| Compound | Functional | Remark | Shortest Al–Pt bond length between adsorbate and surface [angstrom] | Shortest C–Pt bond length between adsorbate and surface [angstrom] | d_Al–F of the adsorbed species [angstrom] |
|---|---|---|---|---|---|
| adsorbed Al(CH$_3$)$_3$F on Pt(111) | rev-vdW-DF2 | a bond is so stretched that an adsorbate may be little more than its pieces | 2.43 | 2.13 | 1.67 |